| formula | symmetry | system | theory | remark | result |
|---|---|---|---|---|---|
| Pt₄Ta₃ | I4/mmm, tetragonal | - | r2SCAN | - | average volume per atom 16.5 Å³ per atom |
| Ti2V6C4AsP3 | Cm | - | HSE06 | doubtful: it includes the strain energy of another functional's geometry | formation energy -0.89 eV atom⁻¹ |
| PdCo₄Fe | P6/mmm, hexagonal | - | rVV10 | - | total magnetic moment per atom 1.63 μB per atom |
| CB₄Cl₆O | R3m, rhombohedral | at 1.5 GPa | evGW0@PBEsol | - | calculated bandgap 6.94 eV |